GaS/MgAl2Se4 vdW heterojunction by r²SCAN+rVV10 with HSE06 band edges → electron barrier from the lower sheet into the upper -0.226 eV
rhombohedral GeTe(11-20)/CuInSe2(101) heterointerface by r²SCAN+rVV10 with HSE06 band edges → valence offset (film less substrate) 0.599 eV, conduction offset (film less substrate) 0.563 eV
In0.6875Al0.3125As0.75P0.25/InP on InP(001) by HSE06 + SOC → electron barrier from the first layer into the second -0.0705 eV, hole barrier from the first layer into the second 0.219 eV, calculated first layer's gap 1.24 eV, calculated second layer's gap 1.38 eV
NiF2(100) covered by V3B4(001) by r²SCAN+rVV10 → shortest distance across 1.98 Å, interface dipole -1.65 eV
SrO2(001) covered by cubic ZnS(100) by r²SCAN+rVV10 → work of separation 0.449 J/m², shortest distance across 2.14 Å, interface dipole 1.42 eV
Fm-3m BaF2(110) on F-43m CdS(110) by r²SCAN+rVV10 → work of separation 0.663 J/m², shortest distance across 2.30 Å, interface dipole -2.03 eV
Te(10-10) covered by Ag(111) by r²SCAN+rVV10 (remark: this method failed a lab check: work of separation) → work of separation 0.853 J/m²
dicobalt silicide (Co2Si) (Pnma) by r²SCAN → density 7.74 g/cm³, energy above competing phases 4 meV/atom, cohesive energy 5.02 eV/atom, states at Fermi level 0.47 per eV per atom [measured: density 7.28 g/cm³ (273 K)]
Pm-3m RuAl(110) on Pnma MoO3(100) by r²SCAN+rVV10 → shortest distance across 1.81 Å, interface dipole -1.75 eV
GaS(0001) covered by Pt(111) by r²SCAN+rVV10 (remark: this method failed a lab check: work of separation) → work of separation 0.757 J/m²
AlP(110) covered by TiSi2(021) [Cmcm] by r²SCAN+rVV10 (remark: this method failed a lab check: work of separation) → work of separation 1.37 J/m²
BaTi0.5Ge0.5O3–KNbO3 heterointerface, strained to BaTi0.5Ge0.5O3 (001) by a dielectric-dependent hybrid + SOC → hole barrier from the first layer into the second 0.114 eV, calculated first layer's gap 4.28 eV, calculated second layer's gap 2.93 eV
Al0.4375Ga0.5625As/Ge on GaAs(110) by HSE06 + SOC (remark: this method failed a lab check: barrier for electrons) → electron barrier from the first layer into the second -0.335 eV
Xe(100)/K2PtCl6(100) heterointerface by r²SCAN+rVV10 with HSE06 band edges → valence offset (film less substrate) -1.46 eV, conduction offset (film less substrate) 2.59 eV
Fm-3m Al(100) on R-3 Mo3Te4(10-11) by r²SCAN+rVV10 → work of separation 0.862 J/m², shortest distance across 2.59 Å, contact potential -0.772 eV
Sr3BiN(110) covered by CaMnO3(100) by r²SCAN+rVV10 → work of separation 1.78 J/m², shortest distance across 2.40 Å, interface dipole 3.61 eV
Zn2PN3(100)/Si2N2O(100) heterointerface, fit 2 by r²SCAN+rVV10 with HSE06 band edges → valence offset (film less substrate) 1.18 eV, conduction offset (film less substrate) -1.26 eV
Li3P(0001) covered by Ba2ZrS4(001) by r²SCAN+rVV10 → work of separation 0.563 J/m², shortest distance across 2.45 Å, interface dipole 0.157 eV
hexagonal BN(0001) covered by Ca2Ge(100) by r²SCAN+rVV10 → work of separation 0.290 J/m², shortest distance across 2.99 Å, interface dipole 0.791 eV
hexagonal MoS2(0001) covered by CoSi(111) by r²SCAN+rVV10 (remark: this method failed a lab check: work of separation) → work of separation 1.51 J/m²
BiOI(001) covered by BeO(11-20) by r²SCAN+rVV10 → work of separation 0.235 J/m², shortest distance across 3.39 Å, interface dipole 0.0971 eV
Ti2AlC(0001)/ZnP2(001) by r²SCAN+rVV10 with HSE06 band edges (remark: this method failed a lab check: a barrier's change between two metals on one substrate) → electron barrier 0.891 eV, hole barrier 1.23 eV
K2PtCl6(100)/CuInSe2(110) heterointerface, fit 2 by r²SCAN+rVV10 with HSE06 band edges → valence offset (film less substrate) -2.30 eV, conduction offset (film less substrate) -0.115 eV
CaAgAs(0001) covered by HfTe2(0001) by r²SCAN+rVV10 (remark: this method failed a lab check: work of separation) → work of separation 0.609 J/m²
P4/nmm TaMoN(001) on Fm-3m CaS(100) by r²SCAN+rVV10 (remark: this method failed a lab check: work of separation) → work of separation 0.662 J/m²
Nb12Sn3Sb (Pmmm) by r²SCAN → bulk modulus 173 GPa
CuInS2(110) covered by CaP(10-10) by r²SCAN+rVV10 → work of separation 1.35 J/m², shortest distance across 2.28 Å, interface dipole -2.05 eV
MgNiSi2 (P21/m) by r²SCAN → calculated band gap 0.00 eV
La2Sn2O7(100) covered by Ir(100) by r²SCAN+rVV10 → shortest distance across 1.97 Å
Pnma Sr2Sn(001) on P42/mnm TiO2(100) by r²SCAN+rVV10 → work of separation 1.21 J/m², shortest distance across 2.21 Å, interface dipole -2.54 eV
Au(110)/Rb2SnCl6(110) by r²SCAN+rVV10 with HSE06 band edges (remark: this method failed a lab check: a barrier's change between two metals on one substrate) → electron barrier 0.211 eV, hole barrier 3.56 eV
I41/amd Sn(101) on P63/mmc Zr3Al3C5(0001) by r²SCAN+rVV10 → work of separation 2.02 J/m², shortest distance across 2.73 Å, contact potential 1.32 eV